Simulation summary

β-Si3N4, vacancy-germanium pair (V(Si)–Ge(Si)), charge -1, spin 1/2, about C1 symmetry, nucleus: N with 1 N at 1.48 Å, 1 Si at 1.76 Å and 1 Ge at 1.80 Å, part of the defect, 4.04 Å from the atom with the most spin by DD-PBE0 on HSE06 geometries -> isotropic part of the nitrogen-14 hyperfine tensor -0.23 MHz, dipolar hyperfine coupling T of ¹⁴N (A∥ = A_iso + 2T) 0.09 MHz, spin density integrated over the atom's Voronoi cell 0.000 electrons
gas-phase dissociation SnMe3Ph⁺ → SnMe2Ph + CH3⁺ by ωB97M-V//ωB97X-D3(BJ) (remark: not checked against measurements) -> ΔE_diss(0 K) 4.29 eV
GaP, tantalum atom occupying a gallium lattice site, neutral defect with 2 unpaired electrons, concentration 1 × 10²⁰ cm⁻³ by r²SCAN + T-matrix and Boltzmann transport (remark: this method missed its lab check; leaves out scattering by the defect's spin or reorientation) -> phonon heat conductivity at a temperature of 200 K 51.6 W/m·K, phonon heat conductivity at a temperature of 400 K 28.9 W/m·K, phonon heat conductivity at a temperature of 600 K 20.8 W/m·K
Si–O bond-breaking reaction in aqueous HF etching of As-doped oxide, modeled by the Si(OH)3-OAs(OH)2 cluster, 3 added explicit waters, c(etchant) = 1 mol/L, along the associative path by ωB97M-V/SMD//B3LYP-D4 (remark: this method missed its lab check; the change with temperature is unreliable) -> Δ‡G at 80 °C (greatest increase from the reactants or any preceding local minimum) 59.0 kJ/mol, log10 of the Eyring rate constant per bond (s⁻¹) at 80 °C and 1 M etchant 4.1
vacuum-separated Hf0.5Zr0.5O2 (-101) slab containing 8 cation layers and constructed from the monoclinic structure (space group P21/c), Hf and Zr on alternate atomic planes, top and bottom surfaces each with 3 O exchanged for 3 NH per 35 Å² cell by LDA on r²SCAN+rVV10 geometries (remark: not checked against measurements; sensitive to the arrangement of H) -> magnitude of the vacuum-level offset between the two faces 0.01 eV
splitting of adsorbed CHC into adsorbed C2 and one hydrogen adatom on the nitrogen-terminated (10-11) plane of epsilon-phase TaN by harmonic transition-state theory on r²SCAN+rVV10//rev-vdW-DF2 (remark: the same calculation in rev-vdW-DF2 missed its lab check on barriers) -> log10(k1/s⁻¹), forward step, T = 200 °C 4.2, log10(k1/s⁻¹), forward step, T = 300 °C 5.8, log10(k1/s⁻¹), forward step, T = 400 °C 6.9, base-10 logarithm of the per-site reverse rate constant in s⁻¹ at 300 °C and unit coverages 1.2
adsorbed PCl3 on a fluorinated α-Al2O3 (0001) surface carrying 15.3 bridging F atoms per nm², undissociated, 0.73 molecules/nm² by ωB97M-V//r²SCAN+rVV10 (remark: not checked against measurements) -> binding energy to the surface (negative if bound) -0.33 eV
PtAl (space group P213), free-standing (100) slab, 2.19 nm thick,, 18 atomic layers, both surfaces Al/Pt-terminated and cleaved 0.92 Å above the next Al/Pt layer by DFT (r2SCAN) (remark: this method missed its lab check on elements' work functions) -> Φ 4.52 eV